Computed values

With r2SCAN+rVV10, we obtain for the etch step (*N)SiF3 + HCl(g) → *NH + SiClF3(g) (HCl breaking the last Si-N back bond; once the site has reacted with 2 HF; the site also has a dative bond to *NH2) on (10-10) face of beta-Si3N4 carrying 4.5 NH2 and 4.5 NH groups per square nanometer (simulation box with 1.32 nm² in-plane area) a length of the new N-H bond in the product of 1.01 Å.